DFT results

We ran r2SCAN with HSE06 band edges on MoSi2/BP(110) (remark: this method failed a lab check: a barrier's change between two contacts on one III–V crystal; this method failed a lab check: a barrier's change between two nitrides or other such compounds on Si or Ge) and found that its n-type Schottky barrier is 1.53 eV and its p-type Schottky barrier is 0.42 eV.
When W/GaAs(100) is calculated with DFT (r2SCAN), the interfacial energy σ is 2.08 J/m^2.
When Cc Cu2GeSe3(010) on F-43m GaP(110) is calculated with r2SCAN+rVV10 with HSE06 band edges, the valence-band edge of Cu2GeSe3 above that of GaP is 0.73 eV and the conduction-band edge of Cu2GeSe3 above that of GaP is -1.00 eV.
When I4/mmm VNi3(101) on C2/m BiS2(10-1) is calculated with r2SCAN+rVV10 (remark: this method failed a lab check: work of separation), the work of separation per unit area is 3.73 J/m^2.